Computed values

We ran transition-state theory on r2SCAN+rVV10 on the etch step (*Ge)GeF3 + HCl(g) → *GeH + GeClF3(g) (HCl breaking the last Ge-Ge back bond; once the site has reacted with 2 HF) on H-terminated Ge(100)-(2×1) (one H per dimer atom) (supercell cross-section 1.28 nm²) (remark: this method missed its lab check on barriers; other bonds change too) and found that its log10(r/s⁻¹) for barrier crossing per vacant site from the gas at 1 Torr and 25 °C is -19.8, its log10(r/s⁻¹) for barrier crossing per vacant site from the gas at 1 Torr and 250 °C is -10.2, its log10(r/s⁻¹) for barrier crossing per vacant site from the gas at 1 Torr and 600 °C is -4.9, its decadic logarithm of the barrier-crossing rate constant in s⁻¹ from the adsorbed state at 25 °C is -14.9, its decadic logarithm of the barrier-crossing rate constant in s⁻¹ from the adsorbed state at 250 °C is -3.5 and its decadic logarithm of the barrier-crossing rate constant in s⁻¹ from the adsorbed state at 600 °C is 2.6.
When a free-standing (101) film of 6 cation layers cut from polar orthorhombic (Pca21) HfO2 (polar axis c, with 3 H2O taken up on each face and 1 × (H⁺ taken off on the positive face and H⁺ added on the negative face) per 36 Å² cell) is calculated with LDA on r2SCAN+rVV10 geometries (remark: not checked against measurements; sensitive to the arrangement of H), the vacuum level step across the film (positive-polarization side minus negative-polarization side) is -0.24 eV.
When the reaction C3H9OSi* + H2 → C3H10OSi + H* at a full inhibitor layer of hexamethyldisilazane (bound by SiMe3(NHSiMe3) + H* → SiC3H9* + SiC3H11N; 2.7 per nm²) on a-Al2O3 slab with 7.2 surface OH per nm² (supercell area 1.11 nm², p_gas = 10 Pa) is calculated with transition-state theory on optB88-vdW//r2SCAN+rVV10 (remark: r2SCAN+rVV10 missed its lab check on layers' densities and losses; one patch of a glass that a learned potential made; the slab has a lower form), the log10 of net reaction events per site per second at 150 °C, disregarding competing reactions is -21.2, the log10 of net reaction events per site per second at 250 °C, disregarding competing reactions is -15.6, the log10 of net reaction events per site per second at 350 °C, disregarding competing reactions is -12.1 and the log10 of net reaction events per site per second at 450 °C, disregarding competing reactions is -9.9.
We ran PBEsol on r2SCAN geometries on Mn substituting for Al at the (112) antiphase boundary in cubic ruthenium monoaluminide (#221) (R = 1/2[11-1], after in-plane sliding away from the ideal structure) (remark: not checked against measurements; this method finds another magnetic state) and found that its E_seg at the site nearest the fault plane, negative for binding is -0.211 eV.
When SiBrCH3* dissociation to CH3* + SiBr* on NbSi2(10-12)-Si is calculated with RPBE//rev-vdW-DF2 (remark: not checked against measurements), the reaction energy at infinite separation of the adsorbed species is -0.43 eV.
We ran scalar-relativistic r2SCAN on an isolated neutral Fe–La atom pair (lowest unrestricted SCF solution located) and found that its number of excess majority-spin electrons at a distance of 0.7 Å is 1, its number of excess majority-spin electrons at a distance of 0.8 Å is 1, its number of excess majority-spin electrons at a distance of 0.9 Å is 1, its number of excess majority-spin electrons at a distance of 1 Å is 1, its number of excess majority-spin electrons at a distance of 1.1 Å is 1 and its number of excess majority-spin electrons at a distance of 1.2 Å is 1.
When the reaction N-H* + Hf(NO3)4 → N-Hf(NO3)3* + HNO3 on AlN(0001) fully covered by NH2 and NH3 in a 3:1 ratio, one per top Al site (supercell area 1.00 nm², p_gas = 10 Pa) is calculated with transition-state theory on r2SCAN+rVV10 (remark: this method missed its lab check on sticking probabilities; a higher saddle may lie on the way; an upper limit; the adsorbed molecule has a nearly broken bond; the polar slab has an unscreened field), the Arrhenius activation energy referenced to the adsorbed state at 250 °C is 1.81 eV, the log10 of the prefactor of the reaction from the adsorbed state in s⁻¹ at 250 °C is 13.6 and the log10 k_fwd (k_fwd in s⁻¹, adsorbed reactant) at 250 °C is -3.9.
When RhCl(CO)2(ads) → Rh(CO)2(ads) + Cl(ads) on Rh(111) at a CO precoverage of 7.9 nm⁻² (cell cross-section 1.01 nm^2) is calculated with RPBE//rev-vdW-DF2 (remark: the barrier may be too high, as the path starts above the reactants' lowest state; the layer rearranges into a higher form than its reference, and a lower one may exist; any barrier to entering the layer is left out), the transition-state energy referenced to the vapour-phase reactant is 0.29 eV.
When a C atom (in C11H24N3Zr; bonded to H, 2 C and Zr; one of 5 alike) of reacted ZrCp(NMe2)3 (turned into C11H24N3Zr (with H from the slab, on Ga and O)) on amorphous InGaZnO4 surface with OH at an areal density of 6.9 nm⁻² (surface coverage 0.86 nm⁻²) is calculated with r2SCAN+rVV10 (remark: one small patch, and a learned potential made the glass; the surface is metastable, as it has a lower form; other products may be lower), the length of the C–H bond is 1.08 Å, the d_min(C–C) is 1.41 Å, the max. C-C bond distance is 1.42 Å, the length of the C–Zr bond is 2.52 Å and the height above the topmost non-hydrogen atom of the adsorbate-free surface is 1.2 Å.
We ran RPBE-D3//r2SCAN+rVV10 on Si(OEt)4 adsorbed on a free monolayer of MoS2 (molecular adsorption, coverage 0.72 nm⁻²) (remark: not checked against measurements) and found that its adsorbate binding energy Eb (more negative = stronger binding) is -0.79 eV.
We ran harmonic transition-state theory on optB88-vdW//rev-vdW-DF2 on CCC(a) → C2(a) + C(a) on TiAl(110) (γ phase, Al-terminated) (remark: the same calculation in rev-vdW-DF2 missed its lab check on barriers; the surface itself rearranges; a much lower path may exist) and found that its base-10 logarithm of the forward reaction rate constant in s⁻¹ at 200 °C is -2.0, its base-10 logarithm of the forward reaction rate constant in s⁻¹ at 300 °C is 0.7, its base-10 logarithm of the forward reaction rate constant in s⁻¹ at 400 °C is 2.6 and its log10(k_rev/s⁻¹) at 300 °C, per site at unit coverages is 2.8.
When the reaction Mo(NtBu)2(NMe2)2 → Mo(NtBu)2(NMe2)* + NMe2* (Mo(NtBu)2(NMe2)2 = bis(tert-butylimido)bis(dimethylamido)molybdenum) at a full inhibitor layer of (dimethylamino)trimethylsilane (bound by SiMe3(NMe2) → SiC5H14N* + ½ H2; 2.0 per nm²) on bare W(110) (1.48 nm² cell, gas at 10 Pa) is calculated with transition-state theory on rev-vdW-DF2//r2SCAN+rVV10 (remark: not checked against measurements; a product has no bond to the surface, and might desorb; an unconfirmed saddle; its electronic state is in doubt; the inhibitors move aside, over an unknown barrier; with estimated vibrations), the log10 of net reaction events per site per second at 150 °C, disregarding competing reactions is -30.8, the log10 of net reaction events per site per second at 250 °C, disregarding competing reactions is -26.2 and the log10 of net reaction events per site per second at 350 °C, disregarding competing reactions is -23.2.
When an ordered monolayer of the amine C4H11N (R-NH2 → RNH2*, R = butyl) on clean ruthenium (0001) surface (4.54 molecules/nm², 2 per cell) is calculated with BEEF-vdW on rev-vdW-DF2 geometries (remark: not checked against measurements), the average reaction energy per adsorbate (uncoated surface and gas as reference, negative = favourable) is -0.89 eV and the WF of the uncoated surface is 5.23 eV.
We ran transition-state theory on HSE06-D3(BJ)//r2SCAN+rVV10 on the reaction butanal → C4H8O* (in which the surface's Si-N bond parts) on amorphous Si3N4 with 4.3×10¹⁴ cm⁻² NH2 and 4.3×10¹⁴ cm⁻² NH (supercell area 1.16 nm², p_gas = 10 Pa) (remark: r2SCAN+rVV10 missed its lab check on sticking probabilities; its edge-sharing tetrahedra may be unusually reactive; one patch of a glass that a learned potential made; the product can fall back, so it assumes a further step that takes 1 s; the slab has a lower form) and found that its log10 of net reaction events per site per second at 150 °C, disregarding competing reactions is -3.5, its log10 of net reaction events per site per second at 250 °C, disregarding competing reactions is -3.1, its log10 of net reaction events per site per second at 350 °C, disregarding competing reactions is -3.0 and its log10 of net reaction events per site per second at 450 °C, disregarding competing reactions is -4.1.
We ran a collision-limit estimate on r2SCAN-D4//PBE0-D3(BJ) on the gas-phase reaction AsH2(vinyl) → AsH2 + vinyl (remark: not checked against measurements) and found that its log10 of an upper bound on the high-pressure rate constant in s⁻¹ at 200 °C is -12.0, its log10 of an upper bound on the high-pressure rate constant in s⁻¹ at 300 °C is -6.7 and its log10 of an upper bound on the high-pressure rate constant in s⁻¹ at 400 °C is -2.9.
We ran r2SCAN with HSE06 band edges on the point defect P_Si in quartz (silicon dioxide) (#154) (remark: this method missed its lab check on levels) and found that its zero-phonon line energy E_ZPL for capture of a hole by the defect with charge -1 is 5.49 eV, its Franck–Condon shift for hole capture at charge -1 is 3.11 eV and its emission FWHM at room temperature for hole capture in charge state -1 is 1.08 eV.